First-principles data

HSE run on a vacancy of Mo beside an adatom of H in free-standing monolayer 2H-MoSe2 (remark: such sites, shapes and spins missed their lab check) finished: height of the H atom above the sheet's outer atomic plane (charge 0) = 1.20 Å, Bader charge of the H atom (charge 0) = -0.09 e, distance from the H atom to its nearest neighbour, Se (charge -1) = 1.49 Å, height of the H atom above the sheet's outer atomic plane (charge -1) = 1.16 Å, Bader charge of the H atom (charge -1) = -0.10 e, distance from the H atom to its nearest neighbour, Se (charge -2) = 1.49 Å